Computed values

r2SCAN+rVV10 gives perovskite SrZrO3 with 1 W substituting for Zr and 1 Sr vacancy per 8 formula units (stress-free P1 cell, most stable ordering found, pseudocubic frame with a ≤ b ≤ c) (remark: not checked against measurements; includes local shifts around the defects) an average polar displacement of Zr along a of 0.016 Å, a mean Zr polar displacement ⟨ub⟩ of 0.013 Å and an average polar displacement of Zr along c of 0.039 Å.